HSE gives tetragonal (P42/nmc) ZrO2 with Ba on 3.12% of the cation sites and Mo on 3.12% of the cation sites (stress-free, one quasi-random Zr30BaMoO64 cell) (remark: not checked against measurements) a computed VBM–CBM gap (counting any defect levels) of 3.88 eV.
HSE gives interstitial H near the interface of Al2O3 on cation-terminated In0.5Ga0.5As(001) (0.4 Å into the amorphous Al2O3 from interface 1, the upper cation-terminated (001) face of In0.5Ga0.5As against Al2O3, bonded to 1 O at charge +1, bonded to 1 In at charge -1) (remark: one site in one model; one charge is only metastable; includes a wider rearrangement of the stack; the H stays a proton, with its electrons on the stack's own atoms; not converged with the cell's size; a charge may be bound only by the small cell; this method missed its lab check; includes rebonding) a ΔQ = (Σ m_i ΔR_i²)^½ between charge states 0 and -1 of 22.5 amu^½ Å.
r²SCAN gives interstitial Si in WSi2 (space group I4/mmm) (remark: not checked against measurements; may not be converged with the cell's size) an effective defect formation energy in the stoichiometric compound at 300 °C of 5.94 eV.
GGA-PBEsol predicts that Gd-substituted polar orthorhombic Hf0.5Zr0.5O2 with Gd on 12.5% of cation sites and 3.12% of the O sites vacant to compensate it ((111) film with ε_xx = ε_yy = 0% in the film plane, one Hf14Zr14Gd4O62 SQS supercell, homogeneous reversal via space group Pbcm, O atoms traversing the cation planes) (remark: the same calculation in r2SCAN+rVV10 missed its lab check; real films switch at far lower fields) has an E_c,int from the path's maximum slope, forward direction of 22.2 MV/cm and a backward-switching intrinsic E_c, from the steepest gradient of the energy–polarization path of 27.5 MV/cm.